First-principles data

Pu2C3 [I-43d] | r²SCAN | average Bader volume per Pu atom 18.7 Å³ | average Bader volume per C atom 11.3 Å³